Calculations on wurtzite GaN with Mg on 16.7% of the cation sites and Sn on 16.7% of the cation sites (stress-free, one quasi-random Ga32Mg8Sn8N48 cell) with r²SCAN (remark: not checked against measurements) yield a lattice constant a of 3.267 Å and a cell parameter c of 5.283 Å.
Calculations on polar orthorhombic (Pca21) Hf₀.₅Zr₀.₅O₂ with Mg on 3.12% of the cation sites and Ta on 6.25% of the cation sites (fully relaxed Zr₁₅Hf₁₄Ta₂MgO₆₄ supercell, one special quasi-random structure) with r2SCAN+rVV10 (remark: not checked against measurements) yield a lattice constant a of 5.242 Å, a b-axis lattice parameter of 5.024 Å and a cell parameter c of 5.053 Å.
With GGA-PBEsol, we obtain for SrZrO₃ in the perovskite structure with 1 Na and 1 F substituting for Sr and O, respectively, per 8 f.u. (most stable configuration found, stress-free, Pm symmetry, pseudocubic setting (a ≤ b ≤ c)) (remark: not checked against measurements) an a of 4.082 Å, a unit cell parameter b of 4.085 Å, a unit-cell edge length c of 4.090 Å, a V/f.u. of 68.21 Å^3, an average cation–anion–cation bond angle between linked octahedra of 154.8 ° and a maximum lattice angle deviation from 90° of 0.6 °.
Calculations on layered hexagonal ZnO alloyed with Na and In (16.7% and 16.7% of the cation sublattice, respectively), flat layers imposed (fully relaxed Zn₃₂Na₈In₈O₄₈ supercell, one special quasi-random structure) with GGA-PBEsol (remark: not checked against measurements) yield a lattice constant a of 3.545 Å and a cell parameter c of 4.500 Å.
With LDA, we obtain for wurtzite-type GaN with magnesium substituted on 8.33% and silicon on 8.33% of the cation sites ((0001) film, εxx = εyy = +2%, single SQS cell (Ga₄₀Mg₄Si₄N₄₈)) (remark: not checked against measurements) a lattice constant a of 3.209 Å and a cell parameter c of 5.073 Å.
With r2SCAN+rVV10, we obtain for Ba-substituted Ruddlesden-Popper Sr₅Ti₄O₁₃ (1 Ba on Sr sites per 2 f.u.) (stress-free, space group Amm2, the ideal Ruddlesden-Popper cell's axes a ≤ b) (remark: not checked against measurements; its symmetry isn't settled) an a of 3.906 Å, a unit cell parameter b of 3.906 Å, a unit-cell edge length c of 35.954 Å, a V/f.u. of 274.23 Å^3 and an average cation–anion–cation bond angle between linked octahedra of 179.0 °.
With r²SCAN, we obtain for layered hexagonal AlN alloyed with Zn and Si (16.7% and 16.7% of the cation sublattice, respectively), flat layers imposed (pinned to the wurtzite polymorph's (0001) surface mesh, biaxial in-plane strain of 0%, cation disorder from a single Al₃₂Zn₈Si₈N₄₈ SQS) (remark: not checked against measurements) a lattice constant a of 3.103 Å and a cell parameter c of 4.640 Å.
Calculations on polar orthorhombic (Pca21) HfO₂ with Ba on 3.12% of the cation sites and Ta on 6.25% of the cation sites (fully relaxed Hf₂₉Ta₂BaO₆₄ supercell, one special quasi-random structure) with r²SCAN (remark: not checked against measurements) yield a lattice constant a of 5.267 Å, a b-axis lattice parameter of 5.050 Å and a cell parameter c of 5.082 Å.
Calculations on layered hexagonal GaN alloyed with Ca and Si (8.33% and 8.33% of the cation sublattice, respectively), flat layers imposed (pinned to the wurtzite polymorph's (0001) surface mesh, biaxial in-plane strain of +2%, cation disorder from a single Ga₄₀Ca₄Si₄N₄₈ SQS) with r2SCAN+rVV10 (remark: not checked against measurements) yield a lattice constant a of 3.265 Å and a cell parameter c of 4.809 Å.
Calculations on Sn-alloyed SrZrO₃ perovskite with 6 Sn on the Zr sublattice per 8 formula units (single SQS, zero stress, space group P21/m, pseudocubic axes a ≤ b ≤ c) with LDA (remark: not checked against measurements) yield an a of 4.017 Å, a unit cell parameter b of 4.019 Å, a unit-cell edge length c of 4.021 Å, a V/f.u. of 64.90 Å^3, an average cation–anion–cation bond angle between linked octahedra of 155.8 ° and a maximum lattice angle deviation from 90° of 0.3 °.
Calculations on layered hexagonal (held flat) AlN with Zn on 4.17% of the cation sites and Ge on 4.17% of the cation sites (stress-free, one quasi-random Al44Zn2Ge2N48 cell) with r2SCAN+rVV10 (remark: not checked against measurements) yield a lattice constant a of 3.292 Å and a cell parameter c of 4.177 Å.
With r2SCAN+rVV10, we obtain for rocksalt MgO with 4 Y_Mg and 2 V_Mg per 16 f.u. (most favorable arrangement found, cell and ions relaxed, space group C2, referred to pseudo-cubic axes a ≤ b ≤ c) (remark: not checked against measurements) an a of 4.291 Å, a unit cell parameter b of 4.458 Å, a unit-cell edge length c of 4.458 Å, a V/f.u. of 21.30 Å^3 and a maximum lattice angle deviation from 90° of 1.4 °.
Calculations on La,Si-codoped polar orthorhombic (Pca2_1) HfO₂ with La on 12.5% and Si on 6.25% of the cation sites and compensating vacancies on 3.12% of the O sites (fully relaxed Hf₂₆La₄Si₂O₆₂ supercell, one special quasi-random structure) with r2SCAN+rVV10 (remark: not checked against measurements) yield a lattice constant a of 5.260 Å, a b-axis lattice parameter of 5.105 Å and a cell parameter c of 5.125 Å.
Calculations on perovskite PbTiO3 with 6 Zr for Ti in 8 formula units (one quasi-random cell, stress-free, space group Cc, pseudocubic axes a ≤ b ≤ c) with GGA-PBEsol (remark: not checked against measurements) yield an a of 4.079 Å, a unit cell parameter b of 4.079 Å, a unit-cell edge length c of 4.140 Å, a V/f.u. of 68.88 Å^3, an average cation–anion–cation bond angle between linked octahedra of 161.1 ° and a maximum lattice angle deviation from 90° of 0.4 °.
Calculations on layered hexagonal ZnO alloyed with Li and In (25% and 25% of the cation sublattice, respectively), flat layers imposed (fully relaxed Zn₂₄Li₁₂In₁₂O₄₈ supercell, one special quasi-random structure) with LDA (remark: not checked against measurements) yield a lattice constant a of 3.454 Å and a cell parameter c of 4.421 Å.
Calculations on layered hexagonal GaN alloyed with Mg and Hf (16.7% and 16.7% of the cation sublattice, respectively), flat layers imposed (pinned to the wurtzite polymorph's (0001) surface mesh, biaxial in-plane strain of 0%, cation disorder from a single Ga₃₂Mg₈Hf₈N₄₈ SQS) with GGA-PBEsol (remark: not checked against measurements) yield a lattice constant a of 3.282 Å and a cell parameter c of 4.883 Å.